Calculated properties

## Sm3NbO7 (Amm2)
r²SCAN results
static dielectric constant: 30

## NaCaBiSe3 (Cm)
at 0 K, r²SCAN+rVV10 results
maximum clamped Pockels coefficient r^S: 71.27 pm/V
max. n³r^S: 2479.4 pm/V
clamped (n³r/ε)_max with ε along the field: 86.60 pm/V

## Ti₂CO (#166)
r²SCAN results
average interband ε2 from 800 to 2500 nm: 5.3
⟨σ_abs⟩/V over the 700–1350 nm band for a small sphere in H₂O: 4.4 μm² per μm³
⟨σ_abs⟩/V over the 400–700 nm band for a small sphere in H₂O: 32.7 μm² per μm³

## SrNiInSn3 (Cmcm)
r²SCAN results
net magnetic moment μ: 0.0 Bohr magnetons per atom

## KSnF₃ (#161)
r²SCAN results
volumetric mass density: 3.62 g/cm³
cohesive energy (E_coh): 4.02 eV per atom

## PdBe4Cd (F-43m)
r²SCAN results
r2SCAN square-wire resistivity ρ (w = 8 nm, T = 300 K): 32.9 μΩ-cm

## LiHg₂In (#225)
LDA results
volumetric mass density: 10.82 g/cm³
density of states at the Fermi level: 0.27 per eV per atom

## CaHgSn₂O₆ (#31)
r²SCAN results
frequency of the lowest-lying optic mode at the zone centre: 58 1/cm
highest Γ-point phonon frequency without LO–TO splitting: 720 1/cm

## Cd₄Te₆O₁₃Cl₆ (#2)
r²SCAN+D4 results
frequency of the lowest-lying optic mode at the zone centre: 30 1/cm
highest phonon frequency at Γ with the non-analytical term correction: 788 1/cm
smallest eigenvalue of the total (electronic + ionic) static dielectric tensor: 8.39

## CsSnI₃ (#65)
r²SCAN, averaged at 300 K results
mean hole effective mass mh*: 0.248 m_e

## UB₂O₆ (#15)
r²SCAN results
high-frequency dielectric constant ε∞: 3.21

## AcSbTe₄ (#99)
r²SCAN+D4 results
net magnetic moment μ: 0.0 Bohr magnetons per atom

## KYPd₂As₂ (#194)
r²SCAN results
computed band gap: 0.0 eV

## Tl₂PdSiS₄ (#140)
r²SCAN+rVV10, averaged at 300 K results
mean hole effective mass mh*: 0.546 m_e

## ReBe₄Si (#216)
linear response in r²SCAN results
e-ph coupling parameter λ from the r²SCAN meta-GGA: 0.71

## Li₂PtP₂ (#127)
r²SCAN results
enthalpy of formation: -0.8 eV per atom